Simulation summary

[OFR2] Mg2Zn4Se2S3Te in Cm (remark: doubtful: it includes the strain energy of another functional's geometry): ΔH_mix relative to Mg2Zn4Se5Te (Cm) and Mg2Zn4S5Te (Cm) = -1.470 meV atom⁻¹